Calculated properties

r2SCAN + spin-orbit coupling predicts that tetragonal SnZn2SiAs4 (space group I-42m, tetragonal) (remark: The undoped crystal's own electrons and holes change the coefficient by 10 μV/K or more up to 10¹⁹ per cm³ at 600 K and up to 10¹⁹ at 900 K, and the second set's often at heavier doping and lower temperature too. Those values, of which some even have their sign reversed, hang on the gap, and on giving electrons and holes the same relaxation time. r2SCAN usually makes a gap too narrow. HSE06 gives these bands a gap of 0.69 eV) has an intrinsic Seebeck coefficient at room temperature of -255 μV K⁻¹, an intrinsic Seebeck coefficient at 600 K of -159 μV K⁻¹ and an intrinsic Seebeck coefficient at 900 K of -109 μV K⁻¹.